Calculated properties

LDA gives tetragonal AlTe₂Tl (space group I4/mcm, tetragonal) a Hill-averaged shear modulus G_H of 18.31 GPa, a Hill-averaged Young's modulus of 46.27 GPa, a second-order elastic constant C11 of 47.22 GPa, a second-order elastic constant C12 of 22.54 GPa and a second-order elastic constant C13 of 20.20 GPa.